[VASP (PBEsol with hybrid band edges)] MoSe2, doped with 10^18.5 cm⁻³ Nb, grown at 1100 °C with anion share 0.9 and 10^−2.5 bar of hydrogen (remark: in holes, at the solubility limit): common logarithm of the doping limit per cubic centimetre = 20.57
[G0W0 from r2SCAN] PbSnI4 [C2/m]: calculated G₀W₀ quasiparticle band gap = 3.11 eV
[HSE (33% exact exchange) defect energies in mass action] GaP:Mg ([Mg] = 10^16.9 cm⁻³, growth temperature 800 °C, anion share 0.5) (remark: an upper limit): log10 of the compensating charge density in cm⁻³ = 12
[PBE] anti-NiAs-type RhB(10-10) surface: work function Φ = 4.40 eV